Simulation summary

compound, case, method, remark, result
surface reaction BF* + H* → HF* + B* on the Rh(211) surface, -, harmonic transition-state theory on RPBE//rev-vdW-DF2, -, "log10 of the forward rate constant in s⁻¹ (200 °C, per site at unit coverages) -7.3; log10 of the forward rate constant in s⁻¹ (300 °C, per site at unit coverages) -3.7; log10 of the forward rate constant in s⁻¹ (400 °C, per site at unit coverages) -1.2; log10 of the backward rate constant in s⁻¹ (300 °C, per site at unit coverages) 7.6"
CHCHCHCHCHCHCC* fragmentation step giving CHCHCHCC* + CHCHCH* on an Cu(111) slab, -, harmonic transition-state theory on r2SCAN+rVV10//rev-vdW-DF2, the same calculation in rev-vdW-DF2 missed its lab check on barriers, "log10 of the forward rate constant in s⁻¹ (200 °C) -2.4; log10 of the forward rate constant in s⁻¹ (300 °C) 0.3; log10 of the forward rate constant in s⁻¹ (400 °C) 2.2; log10 of the backward rate constant in s⁻¹ (300 °C, per site at unit coverages) 9.7"
the reaction MoF6* → MoF5* + F* on Mo(110) precovered with 10.7 Si per nm², 1.12 nm² cell, harmonic transition-state theory on rev-vdW-DF2, "this method missed its lab check on clean surfaces' barriers; the surface itself rearranges; only an estimate, as no saddle converged; may be too fast, as any rise to the separated fragments isn't counted; further bonds break past the saddle", log10 of the forward rate constant in s⁻¹ (200 °C) 11.6; log10 of the forward rate constant in s⁻¹ (300 °C) 11.8; log10 of the forward rate constant in s⁻¹ (400 °C) 12.0; log10 of the reaction probability per collision from the gas (300 °C) 0.0
the reaction SiH3SiH2SiH2* → SiH2SiH2* + SiH3* on Si-terminated Mo3Si(110), -, harmonic transition-state theory on r2SCAN+rVV10//rev-vdW-DF2, the same calculation in rev-vdW-DF2 missed its lab check on barriers; an adsorbate has partly split, log10 of the forward rate constant in s⁻¹ (200 °C) 10.5; log10 of the forward rate constant in s⁻¹ (300 °C) 10.9; log10 of the forward rate constant in s⁻¹ (400 °C) 11.1
reaction (MeCp)* → cyclo[C(CH2)CHCHCHCH]* + H* on Ir(211), -, harmonic transition-state theory on optB88-vdW//rev-vdW-DF2, the same calculation in rev-vdW-DF2 missed its lab check on barriers, "log10 of the forward rate constant in s⁻¹ (200 °C) 8.5; log10 of the forward rate constant in s⁻¹ (300 °C) 9.4; log10 of the forward rate constant in s⁻¹ (400 °C) 10.1; log10 of the backward rate constant in s⁻¹ (300 °C, per site at unit coverages) 4.9"
SiBrCl2* → SiCl2* + Br* on the Si-terminated (10-11) surface of hexagonal MoSi2, -, harmonic transition-state theory on rev-vdW-DF2, this method missed its lab check on barriers; the surface itself rearranges, "log10 of the forward rate constant in s⁻¹ (200 °C) 11.9; log10 of the forward rate constant in s⁻¹ (300 °C) 12.1; log10 of the forward rate constant in s⁻¹ (400 °C) 12.2; log10 of the backward rate constant in s⁻¹ (300 °C, per site at unit coverages) 3.7"
transfer of one CH3CH(CH2)CH3 group from adsorbed Al(CH3CH(CH2)CH3)2Br to the Al-terminated γ-TiAl(110) surface (leaving adsorbed Al(CH3CH(CH2)CH3)Br), -, harmonic transition-state theory on RPBE//rev-vdW-DF2, -, "log10 of the forward rate constant in s⁻¹ (200 °C) 12.6; log10 of the forward rate constant in s⁻¹ (300 °C) 12.7; log10 of the forward rate constant in s⁻¹ (400 °C) 12.7; log10 of the backward rate constant in s⁻¹ (300 °C, per site at unit coverages) 8.0; log10 of the reaction probability per collision from the gas (300 °C) -5.8"
dissociation of adsorbed SiBrI3 into SiBrI2* and I* on Si-terminated TaSi2(10-12), -, harmonic transition-state theory on rev-vdW-DF2, this method missed its lab check on barriers, log10 of the forward rate constant in s⁻¹ (200 °C) 10.9; log10 of the forward rate constant in s⁻¹ (300 °C) 11.2; log10 of the forward rate constant in s⁻¹ (400 °C) 11.4; log10 of the reaction probability per collision from the gas (300 °C) -0.3
*CH2CHCH2 + *O → *CH2CHCH + *OH on Co(0001), -, harmonic transition-state theory on RPBE//rev-vdW-DF2, -, "log10 of the forward rate constant in s⁻¹ (200 °C, per site at unit coverages) 1.9; log10 of the forward rate constant in s⁻¹ (300 °C, per site at unit coverages) 3.9; log10 of the forward rate constant in s⁻¹ (400 °C, per site at unit coverages) 5.2; log10 of the backward rate constant in s⁻¹ (300 °C, per site at unit coverages) 6.4"
reaction Ru(tmm)(CO)3* → Ru(CH2C(CH)CH2)(CO)3* + H* on Ru(0001), tmm: trimethylenemethane, harmonic transition-state theory on optB88-vdW//rev-vdW-DF2, the same calculation in rev-vdW-DF2 missed its lab check on barriers, log10 of the forward rate constant in s⁻¹ (200 °C) 8.8; log10 of the forward rate constant in s⁻¹ (300 °C) 9.5; log10 of the forward rate constant in s⁻¹ (400 °C) 10.0; log10 of the reaction probability per collision from the gas (300 °C) 0.0
reaction H2* → 2 H* on Si-terminated CoSi2(111) precovered with 16.1 Si per nm², 1.12 nm² cell, harmonic transition-state theory on r2SCAN+rVV10//rev-vdW-DF2, the same calculation in rev-vdW-DF2 missed its lab check on clean surfaces' barriers, "log10 of the forward rate constant in s⁻¹ (200 °C) 3.5; log10 of the forward rate constant in s⁻¹ (300 °C) 4.5; log10 of the forward rate constant in s⁻¹ (400 °C) 5.1; log10 of the backward rate constant in s⁻¹ (300 °C, per site at unit coverages) -0.5; log10 of the reaction probability per collision from the gas (300 °C) -6.7"
Ti(NH2)(HI)I* → Ti(NH2)I* + HI* on N/Ti-terminated TiN(100), -, harmonic transition-state theory on optB88-vdW//rev-vdW-DF2, the same calculation in rev-vdW-DF2 missed its lab check on barriers, "log10 of the forward rate constant in s⁻¹ (200 °C) 11.2; log10 of the forward rate constant in s⁻¹ (300 °C) 11.7; log10 of the forward rate constant in s⁻¹ (400 °C) 11.9; log10 of the backward rate constant in s⁻¹ (300 °C, per site at unit coverages) 13.1"
the reaction Si3H8* + F* → SiH3SiH2SiH2* + HF* on Ru/Si-terminated CsCl-type RuSi(110), -, harmonic transition-state theory on RPBE//rev-vdW-DF2, an adsorbate has partly split; a lower minimum lies just before the saddle, "log10 of the forward rate constant in s⁻¹ (200 °C, per site at unit coverages) -1.4; log10 of the forward rate constant in s⁻¹ (300 °C, per site at unit coverages) 1.1; log10 of the forward rate constant in s⁻¹ (400 °C, per site at unit coverages) 2.8"
bond scission in adsorbed SiHF2 yielding SiF2* + H* on the Si/Ti-terminated (131) plane of the C54 polymorph of TiSi2 (Miller indices for a < b < c), -, harmonic transition-state theory on r2SCAN+rVV10//rev-vdW-DF2, the same calculation in rev-vdW-DF2 missed its lab check on barriers, "log10 of the forward rate constant in s⁻¹ (200 °C) 7.0; log10 of the forward rate constant in s⁻¹ (300 °C) 8.2; log10 of the forward rate constant in s⁻¹ (400 °C) 9.0; log10 of the backward rate constant in s⁻¹ (300 °C, per site at unit coverages) 9.1"
"SiCl2OC(CH3)(CHC(CH3)(O))_ad → acac_ad + SiCl2_ad on RhSi(011) (MnP prototype, Si termination, b < a < c)", acac: acetylacetonate, harmonic transition-state theory on optB88-vdW//rev-vdW-DF2, the same calculation in rev-vdW-DF2 missed its lab check on barriers; the saddle has no imaginary mode on a rigid slab, "log10 of the forward rate constant in s⁻¹ (200 °C) 4.2; log10 of the forward rate constant in s⁻¹ (300 °C) 6.0; log10 of the forward rate constant in s⁻¹ (400 °C) 7.2; log10 of the backward rate constant in s⁻¹ (300 °C, per site at unit coverages) 9.8"
surface step RuF2* + H* ⟶ RuF* + HF* on RuAl(100) terminated by Al, -, harmonic transition-state theory on r2SCAN+rVV10//rev-vdW-DF2, "the same calculation in rev-vdW-DF2 missed its lab check on barriers; only an estimate, as no saddle converged", "log10 of the forward rate constant in s⁻¹ (200 °C, per site at unit coverages) -5.3; log10 of the forward rate constant in s⁻¹ (300 °C, per site at unit coverages) -1.9; log10 of the forward rate constant in s⁻¹ (400 °C, per site at unit coverages) 0.5; log10 of the backward rate constant in s⁻¹ (300 °C, per site at unit coverages) 12.2"
dissociation of adsorbed CH3CH into CH3C* and H* on Al-terminated Al3Ti(110), -, harmonic transition-state theory on r2SCAN+rVV10//rev-vdW-DF2, the same calculation in rev-vdW-DF2 missed its lab check on barriers, "log10 of the forward rate constant in s⁻¹ (200 °C) 8.7; log10 of the forward rate constant in s⁻¹ (300 °C) 9.5; log10 of the forward rate constant in s⁻¹ (400 °C) 10.1; log10 of the backward rate constant in s⁻¹ (300 °C, per site at unit coverages) 10.8"
the reaction TaNBr4* + H* → TaNBr3* + HBr* on N-terminated ε-TaN(10-11), -, harmonic transition-state theory on RPBE//rev-vdW-DF2, "close to its periodic image, so may depend on the cell's size; the barrier may be far too high, as the path may not begin at the reactant's lowest pose; only an estimate, as no saddle converged", "log10 of the forward rate constant in s⁻¹ (200 °C, per site at unit coverages) -22.6; log10 of the forward rate constant in s⁻¹ (300 °C, per site at unit coverages) -16.4; log10 of the forward rate constant in s⁻¹ (400 °C, per site at unit coverages) -12.1; log10 of the backward rate constant in s⁻¹ (300 °C, per site at unit coverages) -6.8"
the reaction HF* → F* + H* on Si-terminated NbSi2(10-12), -, harmonic transition-state theory on r2SCAN+rVV10//rev-vdW-DF2, the same calculation in rev-vdW-DF2 missed its lab check on barriers, "log10 of the forward rate constant in s⁻¹ (200 °C) 11.1; log10 of the forward rate constant in s⁻¹ (300 °C) 11.1; log10 of the forward rate constant in s⁻¹ (400 °C) 11.2; log10 of the backward rate constant in s⁻¹ (300 °C, per site at unit coverages) -2.5; log10 of the reaction probability per collision from the gas (300 °C) -0.9"
conversion of adsorbed cyclic CCCHCHCH into adsorbed CCHCHCHC on Al3Ta(110) with Al termination, -, harmonic transition-state theory on rev-vdW-DF2, this method missed its lab check on barriers, log10 of the forward rate constant in s⁻¹ (200 °C) 5.2; log10 of the forward rate constant in s⁻¹ (300 °C) 6.6; log10 of the forward rate constant in s⁻¹ (400 °C) 7.6; log10 of the backward rate constant in s⁻¹ (300 °C) 9.4
"surface reaction CH3CH2NHCH3_ads → CH3CHNHCH3_ads + H_ads on NiSi(111), Ni/Si termination", -, harmonic transition-state theory on r2SCAN+rVV10//rev-vdW-DF2, the same calculation in rev-vdW-DF2 missed its lab check on barriers; a much lower path may exist; no saddle was found on the path, "log10 of the forward rate constant in s⁻¹ (200 °C) 1.3; log10 of the forward rate constant in s⁻¹ (300 °C) 3.7; log10 of the forward rate constant in s⁻¹ (400 °C) 5.5; log10 of the backward rate constant in s⁻¹ (300 °C, per site at unit coverages) -0.1; log10 of the reaction probability per collision from the gas (300 °C) 0.0"
dissociation of adsorbed Al(N(CH3)2)Cl2 into adsorbed Al(N(CH3)2)Cl and Cl on Al/Ni-terminated NiAl(110), -, harmonic transition-state theory on optB88-vdW//rev-vdW-DF2, the same calculation in rev-vdW-DF2 missed its lab check on barriers, "log10 of the forward rate constant in s⁻¹ (200 °C) 8.9; log10 of the forward rate constant in s⁻¹ (300 °C) 9.7; log10 of the forward rate constant in s⁻¹ (400 °C) 10.2; log10 of the backward rate constant in s⁻¹ (300 °C, per site at unit coverages) 12.6; log10 of the reaction probability per collision from the gas (300 °C) 0.0"
the reaction C2H4* + O* → CH2CH* + OH* on W(110), -, harmonic transition-state theory on r2SCAN+rVV10//rev-vdW-DF2, the same calculation in rev-vdW-DF2 missed its lab check on barriers, "log10 of the forward rate constant in s⁻¹ (200 °C, per site at unit coverages) -2.2; log10 of the forward rate constant in s⁻¹ (300 °C, per site at unit coverages) 0.5; log10 of the forward rate constant in s⁻¹ (400 °C, per site at unit coverages) 2.4; log10 of the backward rate constant in s⁻¹ (300 °C, per site at unit coverages) 6.0"